Simulation summary

Task: estimate the r2SCAN result for Lu4Rh7Ge6 [Im-3m].
Answer: ε_1 at 633 nm 9.5 and imaginary permittivity ε″ at 633 nm 30

Q: What does r2SCAN give for Hf2MnIr [P4/mmm, no. 123]?
A: The ε_1 at 633 nm is 9.9 and the imaginary permittivity ε″ at 633 nm is 19.

Task: estimate the r2SCAN+rVV10 result for SrLa3Se4 [Cmmm, no. 65].
Answer: ε_1 at 633 nm 0.71 and imaginary permittivity ε″ at 633 nm 3.1

Q: What does r2SCAN give for Au4HgP10 [R3m]?
A: The ε_1 at 633 nm is 12 and the imaginary permittivity ε″ at 633 nm is 8.1.

Task: estimate the r2SCAN result for Y6C2Se2S [C2/m, no. 12].
Answer: ε_1 at 633 nm 5.7 and imaginary permittivity ε″ at 633 nm 5.9

Q: What does r2SCAN give for Nb5Ru6Au [Immm, no. 71]?
A: The ε_1 at 633 nm is 15 and the imaginary permittivity ε″ at 633 nm is 38.

Q: What does r2SCAN give for TaNiAu2 [P4mm, no. 99]?
A: The ε_1 at 633 nm is -12 and the imaginary permittivity ε″ at 633 nm is 19.

Task: estimate the r2SCAN result for Sc6P2S [P21/c, no. 14].
Answer: ε_1 at 633 nm 2.5 and imaginary permittivity ε″ at 633 nm 10

Q: What does r2SCAN+rVV10 give for La4SnAsSe2 [P2/m, no. 10]?
A: The ε_1 at 633 nm is 5.8 and the imaginary permittivity ε″ at 633 nm is 7.1.

Q: What does r2SCAN give for La2PtCuZn4 [Amm2, no. 38]?
A: The ε_1 at 633 nm is -2.0 and the imaginary permittivity ε″ at 633 nm is 25.

Q: What does r2SCAN give for ZrAl7 [Fm-3m]?
A: The ε_1 at 633 nm is -24 and the imaginary permittivity ε″ at 633 nm is 20.

Task: estimate the r2SCAN result for Fe3Ga [Pm-3n].
Answer: ε_1 at 633 nm -7.9 and imaginary permittivity ε″ at 633 nm 21

Q: What does r2SCAN give for IrPt2Cu [R-3m, no. 166]?
A: The ε_1 at 633 nm is -19 and the imaginary permittivity ε″ at 633 nm is 21.

Task: estimate the r2SCAN result for Sc2CuAu3 [P4mm, no. 99].
Answer: ε_1 at 633 nm 11 and imaginary permittivity ε″ at 633 nm 17

Q: What does r2SCAN give for In7Sn3 [C2/m]?
A: The ε_1 at 633 nm is -31 and the imaginary permittivity ε″ at 633 nm is 22.

Task: estimate the r2SCAN result for ScRhAu2 [I4/mmm, no. 139].
Answer: ε_1 at 633 nm 8.6 and imaginary permittivity ε″ at 633 nm 24

Q: What does r2SCAN give for AgAuZn4 [C2/m, no. 12]?
A: The ε_1 at 633 nm is -16 and the imaginary permittivity ε″ at 633 nm is 19.

Q: What does r2SCAN give for ScNb4S8 [P63/mmc, no. 194]?
A: The ε_1 at 633 nm is 13 and the imaginary permittivity ε″ at 633 nm is 9.7.

Q: What does r2SCAN give for Zr3N [R-3c, no. 167]?
A: The ε_1 at 633 nm is 1.1 and the imaginary permittivity ε″ at 633 nm is 22.

Task: estimate the r2SCAN result for Ba2CuGa4Ge3 [P-4m2, no. 115].
Answer: ε_1 at 633 nm -1.8 and imaginary permittivity ε″ at 633 nm 21

Task: estimate the r2SCAN result for Sc3Co [Pnma, no. 62].
Answer: ε_1 at 633 nm 0.53 and imaginary permittivity ε″ at 633 nm 23

Q: What does r2SCAN give for Ru2HfAl [P4/mmm]?
A: The ε_1 at 633 nm is 9.3 and the imaginary permittivity ε″ at 633 nm is 10.

Q: What does r2SCAN give for ScHf3N2 [P-3m1]?
A: The ε_1 at 633 nm is 5.7 and the imaginary permittivity ε″ at 633 nm is 13.

Task: estimate the r2SCAN result for Ba4Ge5Si2 [P2/m, no. 10].
Answer: ε_1 at 633 nm 2.7 and imaginary permittivity ε″ at 633 nm 15